Simulation summary

With PBE0-D3(BJ), we obtain for gaseous In(nPr)Cl2 a dipole moment of the molecule, μ of 4.34 D, a highest occupied molecular orbital eigenvalue, ε_HOMO of -8.12 eV, a theoretical HOMO-LUMO energy gap of 6.51 eV, a ZPE of 250.6 kJ mol⁻¹, a S°(298 K) of 418 J/(mol K) and a harmonic frequency of the strongest IR band of 360 cm^-1.